First-principles data

compound & space group & functional & result \\
\hline
Fr2LiCeCl6 & Fm-3m & r2SCAN+U & electric field gradient V_zz at Fr 0.00 ×10²¹ V/m²; electric field gradient V_zz at Li 0.00 ×10²¹ V/m²; electric field gradient V_zz at Ce 0.00 ×10²¹ V/m²; electric field gradient V_zz at Cl 3.26 ×10²¹ V/m²; Cl-site field-gradient asymmetry parameter 0.00; Cl quadrupolar coupling magnitude 6.43 MHz \\
tetragonal In1 Pd2 Pt6 & P4₂/mnm & r2SCAN & CIE L* 86; CIELAB a* (+ red, − green) 1; b* (CIELAB color) 4; chroma (C*_ab) 4 \\
monoclinic Pd8 Sb2 Ti1 & C2/m & r2SCAN & Ti 3d electron count per atom (filled states) 2.6; centre of gravity of the occupied Ti 3d states with respect to the Fermi energy -2.49 eV; Pd 4d electron count per atom (filled states) 9.3; centre of gravity of the occupied Pd 4d states with respect to the Fermi energy -3.04 eV; Sb 5s electron count per atom (filled states) 1.6; centre of gravity of the occupied Sb 5s states with respect to the Fermi energy -10.02 eV \\
rhombohedral N8 Na4 U3 Zn1 & R-3m & r2SCAN shifted to the HSE06 gap & refractive index n (λ → ∞) 2.55; electronic dielectric constant 6.51; refractive index n (λ = 589 nm) 2.75; zero-frequency electronic birefringence Δn(0) 0.530; birefringence at 589 nm 0.659; absorption threshold for vertical transitions at α = 1 μm⁻¹ 2.62 eV \\
tetragonal Ca1 Ir2 Sc1 Ta1 & I-4m2 & r2SCAN & electronic density of states at the Fermi level N(E_F) 0.69 per eV per atom \\
orthorhombic Ce2 Se3 Te1 & Pma2 & r2SCAN+rVV10 & maximum ρλ over the transport axes 644 ×10⁻¹⁶ Ω m²; transport spin polarisation -23 % \\
triclinic Ho1 P1 Se4 & P-1 & r2SCAN+rVV10 & effective hole mass at 4 degrees from the direction perpendicular to the a–c plane 0.85 m_e; effective mass of holes at 5° to the c-axis 1.8 m_e; hole effective mass at 5° from the a* axis 4.2 m_e \\
rhombohedral Bi1 La3 Pt8 & R3m & r2SCAN & maximum ρλ over the transport axes 37.0 ×10⁻¹⁶ Ω m² \\